Calculated properties

formula, symmetry, system, functional, energy relative to the unstrained cell [meV/atom], "uniaxial stress, positive in tension [GPa]"
wurtzite InAs, P63mc, -1.6% uniaxial strain along [0001], vdW-DF2, 1.916, -1.170